Calculated properties

Within r2SCAN with semicore states, an O atom (bonded to 1 In, 1 Ga and 1 Zn at 1.83 to 2.06 Å) in InGaZnO4 (amorphous, low density, 5.53 g/cm³) (quenched sample no. 7, free of defects) (remark: such values missed their lab check; a learned potential made the glass) is found to have a ¹⁷O quadrupolar coupling constant C_Q of 4.68 MHz.